Simulation summary

Calculations on BaMgMoO5 in P212121 with DFT-r2SCAN yield a ΔHf of -2.73 eV atom⁻¹. Calculations on Au2RuO3 in P21/c with DFT-r2SCAN yield a ΔHf of -0.59 eV atom⁻¹. With r2SCAN+rVV10, we obtain for Co2NbMoS6 in C2/m a ΔHf of -0.88 eV atom⁻¹. Calculations on HfMoO5 in Pnma with DFT-r2SCAN yield a ΔHf of -2.79 eV atom⁻¹. With DFT-r2SCAN, we obtain for Hf3W2Tc4Zn in P4/mmm a ΔHf of -0.34 eV atom⁻¹. Calculations on Co6Ir in P63/m with DFT-r2SCAN yield a ΔHf of 0.02 eV atom⁻¹. Calculations on Co2ClF3 in P2/m with r2SCAN+U+rVV10 yield a ΔHf of -1.99 eV atom⁻¹. Calculations on Cu3Ga3Al2P2Se6 in I-43m with r2SCAN+rVV10 yield a ΔHf of -0.62 eV atom⁻¹. Calculations on Co2ZnAl in Fm-3m with DFT-r2SCAN yield a ΔHf of -0.20 eV atom⁻¹. Calculations on SrBiNbO5 in P21/c with DFT-r2SCAN yield a ΔHf of -2.59 eV atom⁻¹. Calculations on Dy3Mn2Si3 in Cmcm with DFT-r2SCAN yield a ΔHf of -0.75 eV atom⁻¹. With r2SCAN+rVV10, we obtain for BaGeO2(SO4) in P-1 a ΔHf of -2.23 eV atom⁻¹. Calculations on LiMn2Ga in Fm-3m with DFT-r2SCAN yield a ΔHf of -0.20 eV atom⁻¹. Calculations on SrCaFeNbO6 in Cc with DFT-r2SCAN yield a ΔHf of -2.85 eV atom⁻¹. With HSE06+D3, we obtain for FeReF7 in C2/c a ΔHf of -2.29 eV atom⁻¹. With DFT-r2SCAN, we obtain for Mn5Ge3C in P63/mcm a ΔHf of -0.08 eV atom⁻¹. With DFT-PBEsol, we obtain for Ti2CoPd5 in Cmcm a ΔHf of -0.57 eV atom⁻¹. With r2SCAN+U, we obtain for MnTcO3 in Pnma a ΔHf of -1.87 eV atom⁻¹. Calculations on SrSbS2F in Pnma with HSE06+D3 yield a ΔHf of -1.94 eV atom⁻¹. Calculations on SrW5Si3 in Pmma with DFT-r2SCAN yield a ΔHf of -0.17 eV atom⁻¹. With r2SCAN+rVV10, we obtain for CaBi2SiO6 in Cmc21 a ΔHf of -2.33 eV atom⁻¹. With r2SCAN+rVV10, we obtain for In2SnS5 in P-1 a ΔHf of -0.60 eV atom⁻¹. With r2SCAN+U, we obtain for PrEuTiO4 in Pc a ΔHf of -3.37 eV atom⁻¹. Calculations on Ca2SnS4 in P-1 with r2SCAN+rVV10 yield a ΔHf of -1.36 eV atom⁻¹.